optPBE-vdW predicts that Zr substituting for Hf in HfTi2V2N5 in I4/mmm (1 in 5) (remark: doubtful: the cells may differ in a second way, such as a distortion that only some of them made, so their differences needn't come from the stated change) has an average DOS within approximately ±0.4 eV of the Fermi level of 0.513 states/eV per atom.
r2SCAN gives a Zn-for-Ga substitution (Zn_{Ga}) (site 3 of 4) in Ga₄B₃As₇ in Cm, no. 8 (1 in every 12 substituted) (remark: doubtful) a total spin moment m_s of the cell of 0.250 Bohr magnetons and a highest spin magnetic moment among all atomic sites of 0.026 Bohr magnetons.